First-principles data

Q: What does mBJ give for hexagonal B₂NAs in #187?
A: The directional harmonic mean hole mass ⟨1/m_h*⟩⁻¹ is 0.143 m_0.

Q: What does LDA give for tetragonal Ge₃HfTi₂O₉ in #99?
A: The directional harmonic mean hole mass ⟨1/m_h*⟩⁻¹ is 0.714 m_0.

Task: estimate the PBE result for tetragonal sodium lanthanum titanate in #123 (remark: doubtful).
Answer: directional harmonic mean hole mass ⟨1/m_h*⟩⁻¹ 1.264 m_0

Q: What does PBE give for NaRb3H4 in Pmmm (+0.5% uniaxial strain along [010]) (remark: doubtful)?
A: The directional harmonic mean hole mass ⟨1/m_h*⟩⁻¹ is 0.854 m_0.

Q: What does r²SCAN+SOC give for cubic Ti₂BiKO₆ in #225 (remark: doubtful)?
A: The directional harmonic mean hole mass ⟨1/m_h*⟩⁻¹ is 1.487 m_0.

Q: What does PBE give for SrCaMoWO8 in I-4?
A: The directional harmonic mean hole mass ⟨1/m_h*⟩⁻¹ is 2.529 m_0.

Task: estimate the rev-vdW-DF2 result for trigonal SnZrHfSe₆ in #156 (remark: doubtful: the gap is so narrow that the bands may be inverted).
Answer: directional harmonic mean hole mass ⟨1/m_h*⟩⁻¹ 0.492 m_0

Task: estimate the r²SCAN+rVV10 result for Rb2LiLuCl6 in R-3m (on the lattice of Cs2LiLuCl6).
Answer: directional harmonic mean hole mass ⟨1/m_h*⟩⁻¹ 1.850 m_0

Task: estimate the PBE+D3(BJ) result for monoclinic HgZnCd₂Mg₂Te₆ in #5 ((100) plane strained biaxially by +0.5%).
Answer: directional harmonic mean hole mass ⟨1/m_h*⟩⁻¹ 0.167 m_0

Q: What does PBE give for rhombohedral HfPbLa₂O₆ in #148?
A: The directional harmonic mean hole mass ⟨1/m_h*⟩⁻¹ is 0.964 m_0.

Q: What does PBEsol give for an isolated sheet of dibismuth tritelluride?
A: The directional harmonic mean hole mass ⟨1/m_h*⟩⁻¹ is 0.550 m_0.

Task: estimate the TASK result for orthorhombic ordered Ge₀.₅Sn₀.₅O₂ in #65.
Answer: directional harmonic mean hole mass ⟨1/m_h*⟩⁻¹ 1.296 m_0

Q: What does mBJ give for trigonal ZnCd₂MgS₄ in #156 (+1.6% [112̄0] uniaxial strain, lateral dimensions fixed)?
A: The directional harmonic mean hole mass ⟨1/m_h*⟩⁻¹ is 0.809 m_0.

Q: What does PBE+D3(BJ) give for trigonal ordered AlSe₀.₅S₀.₅ in #156 (at 4.5 gigapascals)?
A: The directional harmonic mean hole mass ⟨1/m_h*⟩⁻¹ is 0.408 m_0.

Task: estimate the TASK result for orthorhombic Ba₃P₄ in #43 (using the Sr₃P₄ cell parameters).
Answer: directional harmonic mean hole mass ⟨1/m_h*⟩⁻¹ 0.677 m_0

Task: estimate the LDA result for α-SnCN₂H₅I₃ in #38 (remark: doubtful: the gap is so narrow that the bands may be inverted).
Answer: directional harmonic mean hole mass ⟨1/m_h*⟩⁻¹ 0.046 m_0

Task: estimate the optB86b-vdW result for rhombohedral SnAl₂MgO₆ in #155 (at 12 gigapascals).
Answer: directional harmonic mean hole mass ⟨1/m_h*⟩⁻¹ 0.716 m_0

Q: What does PBEsol give for orthorhombic CsGeI₂Br in #47?
A: The directional harmonic mean hole mass ⟨1/m_h*⟩⁻¹ is 0.297 m_0.

Q: What does GFN1-xTB (tight binding) give for monoclinic molybdenum sulfoselenide in #12 ((100) plane strained biaxially by -1%) (remark: doubtful: it relaxed to a cell whose proportions differ from the given one's by over 8%)?
A: The directional harmonic mean hole mass ⟨1/m_h*⟩⁻¹ is 1.360 m_0, the elastic strain energy is 2.021 meV atom⁻¹ and the half-trace of the in-plane stress tensor (compression negative) is -1.741 GPa.

Task: estimate the r2SCAN result for trigonal Ge₁₁Si in #156.
Answer: directional harmonic mean hole mass ⟨1/m_h*⟩⁻¹ 0.067 m_0

Task: estimate the PBEsol result for Li4Br3Cl in Pm-3m.
Answer: directional harmonic mean hole mass ⟨1/m_h*⟩⁻¹ 1.075 m_0

Task: estimate the r2SCAN result for orthorhombic Al₃In₃P₅As in #25.
Answer: directional harmonic mean hole mass ⟨1/m_h*⟩⁻¹ 0.298 m_0

Q: What does PBE+D3(BJ) give for tetragonal lithium indium disulfide in #122 (using the LiInSe₂ cell parameters)?
A: The directional harmonic mean hole mass ⟨1/m_h*⟩⁻¹ is 0.655 m_0.

Task: estimate the vdW-DF2 result for double perovskite RuLa₂LiO₆ (remark: doubtful).
Answer: directional harmonic mean hole mass ⟨1/m_h*⟩⁻¹ 2.425 m_0